Simulation summary

When a bilayer of H-MoSeTe (Se-Mo-Te from the bottom) on H-MoSeTe (Te-Mo-Se from the bottom) midway between AbA BcB and AbA CaC stacking (site order: bottom to top, uppercase = anion) is calculated with HSE06-D3(BJ) on r²SCAN+rVV10 geometries (remark: not checked against measurements; sensitive to the layer spacing, which this method didn't relax), the relative stacking energy (AbA BcB set to zero) is 33.90 meV per unit cell.

We ran r²SCAN+rVV10 on a bilayer of MoSSe (Se-Mo-S from the bottom) on MoSSe (S-Mo-Se from the bottom) with its upper layer shifted 1/6 of the cell's long diagonal from AbA AbA stacking (at -4% biaxial strain, sites lettered from the bottom, anions in capitals, AbA BcB is at 1/3) (remark: not checked against measurements) and found that its relative stacking energy (AbA BcB set to zero) is 33.33 meV per unit cell, its van der Waals gap (distance between facing atomic planes) is 3.649 Å and its electrostatic potential difference (vacuum above minus vacuum below) is -3.5 mV.